DFT results

Q: What does r²SCAN give for Fe2 Ge2 Ru1 Tc3 [P-4m2]?
A: The net magnetic moment is 0.70 μB/atom.

Task: estimate the r2SCAN+rVV10 result for Cd1 Cs3 I5 [I4/mcm].
Answer: net magnetic moment 0.00 μB/atom

Q: What does r2SCAN+rVV10 give for BaZnAlI7 [P1]?
A: The net magnetic moment is 0.00 μB/atom.

Task: estimate the r²SCAN result for Ca1 La2 O4 [Fd-3m].
Answer: net magnetic moment 0.00 μB/atom

Q: What does r²SCAN give for Nb1 Sn1 Ta1 [I4/mmm]?
A: The net magnetic moment is 0.00 μB/atom.

Task: estimate the HSE06+D3 result for CdP2 [Pna21].
Answer: net magnetic moment 0.00 μB/atom

Q: What does r²SCAN give for ordered Ga0.5Al0.5 [I4/mmm]?
A: The net magnetic moment is 0.00 μB/atom.

Task: estimate the r²SCAN result for IrAsS [Pca21].
Answer: net magnetic moment 0.00 μB/atom